DFT results

r²SCAN+rVV10 run on TiN(100)-supported Pd_5 cluster (bare support), lowest heaped or upright form finished: minimum Pd-Pd interatomic distance in the cluster = 2.67 Å, minimum distance to surface N atoms = 2.04 Å, overall charge state of the cluster from Bader charge analysis = -1.00 e, net spin magnetisation of the cluster by Hirshfeld partitioning = 0.0 μB, adhesion energy of the cluster to the support, without cluster relaxation energy (positive = attractive) = 8.31 eV
transition-state theory on RPBE//r²SCAN+rVV10 run on β-Si3N4(10-10) with NH2 and NH coverages of 4.5 and 4.5 nm⁻², etch step (*N)3Si(NH2) + HF(g) + NH3(g) → (*N)3SiF + NH3(g) + NH3(g) (HF replacing NH2, with NH3 as the proton's relay), 1.32 nm² cell (remark: r2SCAN+rVV10 missed its lab check on barriers) finished: log10 of the rate constant of crossing the barrier in s⁻¹ (from an intermediate, 25 °C) = 1.0, log10 of the rate constant of crossing the barrier in s⁻¹ (from an intermediate, 250 °C) = 6.7, log10 of the rate constant of crossing the barrier in s⁻¹ (from an intermediate, 600 °C) = 9.8